{"compound": "baddeleyite (zirconium(IV) oxide)", "system": "complex of chlorine on the oxygen site and nitrogen on the oxygen site, charge +1, spin 1/2, on the O site with 3 Zr at a mean 2.09 Å and the O site with 3 Zr at a mean 2.09 Å, about C1 symmetry, nucleus: Zr with 5 O at 2.05 to 2.19 Å, 1 N at 2.23 Å and 1 Cl at 2.45 Å, 2.23 Å from the atom with the most spin", "method": "r2SCAN on HSE06 geometries", "remark": "this charge is never the stable one", "CQ(⁹¹Zr) [MHz]": -30.5, "net spin within the atom's Voronoi cell [electrons]": -0.012}
{"compound": "ordered Hf0.5Zr0.5O2", "space_group": "Pc", "system": "complex of aluminum on the zirconium site and tungsten on the hafnium site, polar orthorhombic phase, Hf and Zr in alternate (001) planes, charge -2, spin 3/2, about C1 symmetry, nucleus: Zr with 7 O at 2.05 to 2.24 Å, 3.42 Å from the atom with the most spin", "method": "r2SCAN on HSE06 geometries", "remark": "not checked against measurements", "CQ(⁹¹Zr) [MHz]": 17.2}